DFT results

Ga2Mo3VC2(11-20) surface (P3m1), 6.0 Å thick film
functional: HSE06
remark: doubtful: the average over energy may be far from the value at the Fermi level itself, and can even change the other way
D(E) averaged from about 0.2 eV below to about 0.2 eV above E_F: 0.504 states/eV per atom